DFT results

c-Si, point defect Ni_Si, S = 1/2 center, net charge +1, symmetry ~C3v | PBEsol on HSE06 geometries (remark: sensitive to the k-mesh) | net unpaired spin on all nickel atoms combined: 0.23 electrons | net unpaired spin on all silicon atoms combined: 0.77 electrons